Calculated properties

Crystal	System	Method	Remark	Lower limit of log10 r$_{uptake}$(Ru(0001)) − log10 r$_{uptake}$(SiOCH) at 150 °C	Upper end of the range of log10(rate on Ru(0001) / rate on SiOCH) for uptake at 150 °C
adsorbate-free Ru(0001) against model SiOCH (methylated a-SiO$_{2}$, 2.8 Si-bound CH$_{3}$ and 1.4 OH per square nanometre)	initial uptake of bis(acetylacetonato)dicarbonylruthenium after the inhibitor (dimethylamino)trimethylsilane (100 Pa; a layer with a one-molecule gap in each cell wherever it stays, which leaves SiOCH with none), 10 Pa precursor partial pressure	transition-state theory on r2SCAN+rVV10 (no better than guessing on published processes)	this method missed its lab check on sticking probabilities; first steps on ideal surfaces, not a film's selectivity; one patch of a glass that a learned potential made; the limits are for a further step that takes 1 s or no time; the slab may have a lower form; this approach missed its lab check on selectivity; uptake on Ru(0001) may be too high	10.5	12.1